Calculated properties

With HSE06-D3(BJ)//r²SCAN+rVV10 with a CCSD(T) cluster correction, we obtain for the etch step (*O)3Si(CF3) + HCl(g) → (*O)2SiCl(CF3) + *OH (HCl breaking the Si-O back bond) on (101)-oriented α-cristobalite SiO2 with 4.9 single surface silanol groups per square nanometer (A_cell = 1.63 nm²) (remark: not checked against measurements) an E_ads of the reactant (negative if bound) of -0.39 eV and an E(product) − E(separated reactants) of 0.41 eV.